Computed values

A surface N atom (bonded to 4 Si; 1.9 Å below the adsorbate-free surface's top heavy atom; one of 3 alike) beside intact adsorbed HNMe2 on bare β-Si3N4(10-10) (coverage 0.76 per nm²) was studied in HSE06 ΔSCF on r²SCAN+rVV10 geometries (remark: its lab check passed, but had no case like this; a bond of the surface opens), where its binding energy Eb of the nitrogen 1s level with respect to the vacuum level of the surface without adsorbates (calibrated to one measured line) equals 404.22 eV and its nitrogen 1s core-electron binding energy shift (ΔCEBE) from the same level in the substrate equals 0.64 eV.
An N atom (bonded to 2 C and Al) of intact adsorbed Al(NMe2)3 on hydroxylated monoclinic HfO2(-111) surface (2.3 terminal OH/nm², 2.3 bridging OH/nm²) (coverage 0.76 per nm²) was studied in HSE06 ΔSCF on r²SCAN+rVV10 geometries (remark: its lab check passed, but had no case like this), where its binding energy Eb of the nitrogen 1s level with respect to the vacuum level of the surface without adsorbates (calibrated to one measured line) equals 402.18 eV.